| compound | space group | system | method | net moment [μB/atom] |
|---|---|---|---|---|
| CrFe3Te4 | P-43m | - | v2-sregTM | 0.96 |
| tetragonal Fe$_{6}$Ga$_{2}$N | P4/mmm | - | PBEsol | 1.01 |
| rutile VO2 | P42/mnm | +3% shear strain between [001] and [100] | PBEsol | 0.33 |
| monoclinic Cr$_{2}$TaNbC$_{4}$ | P2/m | - | LDA | 0.37 |
| monoclinic NaAgMnTe$_{2}$ | Cm | - | LDA | 0.00 |
| Ni2PdAl | P4/mmm | on the lattice of PdPt2Al | LDA | 0.04 |
| Fe$_6$UGe$_6$ | #191 | - | r2SCAN | 1.23 |
| tetragonal LaCoAs$_{2}$ | P4/nmm | - | PBEsol | 0.08 |